DFT results

According to PBEsol ΔSCF on r2SCAN+rVV10 geometries, a surface Al atom (bonded to 5 O; 2.4 Å below the adsorbate-free surface's top heavy atom; one of 2 alike) beside intact adsorbed pyridine on bare amorphous Al₂O₃ substrate (coverage 0.90 per nm²) (remark: one small patch, and a learned potential made the glass; its calibration, in a metal, may not carry over; a bond of the surface opens) has a BE(Al 2p3/2) relative to E_vac of the surface prior to adsorption (single-line experimental calibration) of 79.90 eV.

According to PBEsol ΔSCF on r2SCAN+rVV10 geometries, a surface Al atom (bonded to 3 N and F; 1.8 Å below the adsorbate-free surface's top heavy atom; one of 2 alike) beside reacted HBr (split into Br (on Al) and H (on F)) on F-covered AlN(0001) (3 F per 4 topmost Al) (coverage 1.00 per nm²) (remark: its lab check passed, but had no case like this; the slab has an unscreened polarization field; the slab's own field lowers the top's lines by roughly 0.55 eV against the substrate's; its calibration, in a metal, may not carry over; other products may be lower) has a BE(Al 2p3/2) relative to E_vac of the surface prior to adsorption (single-line experimental calibration) of 80.79 eV.

At the r2SCAN ΔSCF on r2SCAN+rVV10 geometries level, a surface Al atom (bonded to 8 Al, and to O of the adsorbate; 0.2 Å above the adsorbate-free surface's top heavy atom; one of 2 alike) beside intact adsorbed RuO4 on pristine aluminum (111) substrate (coverage 0.91 per nm²) (remark: its lab check passed, but had no case like this; at best metastable, as a reacted form is lower) shows an Al 2p3/2 core-level binding energy relative to EF (calibrated against one experimental peak) of 72.68 eV, a ΔEB(Al 2p3/2) relative to the substrate line of 0.03 eV, an initial-state contribution to the Al 2p3/2 core-level shift relative to the substrate peak of -0.19 eV and an Al 2p3/2 core-level shift from the substrate line (final-state part only) of 0.22 eV.